[r2SCAN-D4//ωB97X-D3(BJ)] the reactant complex of the gas-phase ligand exchange RhCl3 + BBr3 → RhBrCl2 + BBr2Cl, singlet (remark: not checked against measurements; a ground state's spin is unsure): enthalpy at 298 K relative to the separated reactants = -65.8 kJ/mol